Simulation summary

| crystal | symmetry | method | result |
|---|---|---|---|
| AuNi2CuN | P4/mmm, #123 | DFT-r2SCAN | lowest optical phonon at the zone centre (negative if imaginary) 125.2 cm⁻¹; resistivity from phonons at 300 K (in the basal plane) 27.77 μΩ cm; resistivity from phonons at 300 K (along c) 67.11 μΩ cm; electron-phonon coupling constant λ 0.540; electrons' mean free path at 300 K 6.720 nm |
| K$_{2}$NaVO$_{8}$ | I$\bar{4}$2m | DFT-r2SCAN | mean electron mass 4.45 m_e |
| HgSO$_{4}$ | Pmn2$_{1}$ | DFT-r2SCAN | bulk modulus 73 GPa |
| Ba2Cu2STeSe | Cm | r²SCAN+D3(BJ)-ATM | volume 25.7 Å³/atom |
| HfAlSi | Fdd2 | DFT-HSE06 | lowest optical phonon at the zone centre (negative if imaginary) 84.32 cm⁻¹ |
| BaZnOTe | P6$_{3}$mc | DFT-PBEsol | calculated band gap 2.00 eV |
| K2CdO2 | I4/mmm | DFT-PBEsol | energy of formation -1.14 eV/atom |
| AlIn$_{2}$As$_{3}$ | P6$_{3}$22 | rSCAN | density of states within about 0.4 eV of the Fermi level 0.358 states/eV per atom; energy of mixing from AlAs and InAs in the P63/mmc structure 62.27 meV/atom |